According to r²SCAN, hexagonal GaIrTa in P-6m2 has a permittivity at 633 nm (ε1) of 17 and a permittivity at 633 nm (ε2) of 10. At the r²SCAN level, tetragonal Ga3AgPd4La2 in P-4m2 shows a permittivity at 633 nm (ε1) of -6.2 and a permittivity at 633 nm (ε2) of 10. At the r²SCAN level, Pd8AuZn2 in C2/m shows a permittivity at 633 nm (ε1) of -10 and a permittivity at 633 nm (ε2) of 19. At the r²SCAN level, tetragonal In5Ir in I4/mcm shows a permittivity at 633 nm (ε1) of 11 and a permittivity at 633 nm (ε2) of 39.